First-principles data

TaWS3Se, neutral vacant sulfur site (Va_S) (site 2 of 3) in a sheet, 36-atom cell; r2SCAN; vertical distance between the top and bottom atoms: 3.344 angstrom; average outward breathing displacement of the defect's nearest neighbours: -0.069 angstrom; displacement d_max of the most displaced host atom: 0.180 angstrom
InGa5Te3Se3, neutral selenium antisite on the tellurium site (Se_Te) (site 1 of 3) in a sheet, 36-atom cell; r2SCAN; vertical distance between the top and bottom atoms: 5.524 angstrom; average outward breathing displacement of the defect's nearest neighbours: -0.037 angstrom; displacement d_max of the most displaced host atom: 0.079 angstrom
Sb4SSeTe4, neutral vacant tellurium site (Va_Te) (site 1 of 4) in a sheet, 20-atom cell; PBEsol; vertical distance between the top and bottom atoms: 7.263 angstrom; average outward breathing displacement of the defect's nearest neighbours: -0.166 angstrom; displacement d_max of the most displaced host atom: 0.540 angstrom
TaSn3S6Se2, neutral vacant sulfur site (Va_S) (site 6 of 6) in a sheet, 36-atom cell; r2SCAN; vertical distance between the top and bottom atoms: 3.626 angstrom; average outward breathing displacement of the defect's nearest neighbours: 0.297 angstrom; displacement d_max of the most displaced host atom: 0.602 angstrom
CaSb2F12, neutral vacant fluorine site (Va_F) (site 5 of 6) in a sheet, 30-atom cell; PBEsol; vertical distance between the top and bottom atoms: 7.509 angstrom; average outward breathing displacement of the defect's nearest neighbours: -0.097 angstrom; displacement d_max of the most displaced host atom: 0.181 angstrom
HPbOI, substitutional phosphorus on the oxygen site (P_O) in a sheet, 25% P; r2SCAN; vertical distance between the top and bottom atoms: 4.504 angstrom; average nearest-neighbor distance at the doped site: 1.413 angstrom; relative variation of the area per atom: 6.089 %
AgCo2NiF8, slab cut parallel to the (010) plane, about 10 Å thick (on the ordered crystal's own axes), with H for the outermost F; PBEsol; vertical distance between the top and bottom atoms: 8.623 angstrom; distance from a substituted site to the nearest host atom in the film: 1.711 angstrom
WSTe, neutral vacant sulfur site (Va_S) in a sheet, 36-atom cell; HSE06; vertical distance between the top and bottom atoms: 3.693 angstrom; average outward breathing displacement of the defect's nearest neighbours: -0.045 angstrom; displacement d_max of the most displaced host atom: 0.136 angstrom
ZrI2, neutral I vacancy (site 1 of 2) in a sheet, 36-atom cell; PBEsol; vertical distance between the top and bottom atoms: 4.417 angstrom; average outward breathing displacement of the defect's nearest neighbours: 0.027 angstrom; displacement d_max of the most displaced host atom: 0.128 angstrom
PtTeSe4, substitutional lithium on the platinum site (Li_Pt) in a sheet, 25% Li; r2SCAN; vertical distance between the top and bottom atoms: 3.385 angstrom; ⟨d⟩ from the doped site to its 6 NNs: 2.760 angstrom; relative variation of the area per atom: -1.154 %
Na2H6PtO6 (space group P-3), sheet, 1 layer; HSE06+D3; vertical distance between the top and bottom atoms: 3.681 angstrom; unit cell dimension a: 5.713 angstrom
antimony(III) sulfide, neutral vacant antimony site (Va_Sb) (site 2 of 2) in a sheet, 30-atom cell; PBEsol; vertical distance between the top and bottom atoms: 3.493 angstrom; average outward breathing displacement of the defect's nearest neighbours: 0.154 angstrom; displacement d_max of the most displaced host atom: 0.809 angstrom